DFT results

- LaRh2GeP in I4mm: DFT-PBEsol DOS within ~0.2 eV of E$_F$ 0.600 states/eV per atom, Hill-averaged shear modulus G$_H$ 78.22 GPa, Young's modulus E in the Hill approximation 198.8 GPa, elastic constant C$_{11}$ 238.9 GPa, elastic constant C$_{12}$ 97.73 GPa, elastic constant C$_{13}$ 109.1 GPa
- SrCoS2O8 in C2/m: HISS (remark: doubtful) hole effective mass m$_h$* harmonically averaged over directions 5.052 m_e
- 4H-SnS$_2$ in P6$_3$mc, (0001)-plane biaxial strain: +1.5%: r²SCAN+D3(BJ) total energy per atom referenced to zero strain 4.943 meV atom⁻¹, average of the two in-plane principal stresses (tension taken as positive) 2.300 GPa
- WIr$_2$Ni in P4/mmm: DFT (LDA) (remark: doubtful: it includes the strain energy of another functional's geometry) E$_f$ -0.1 eV atom⁻¹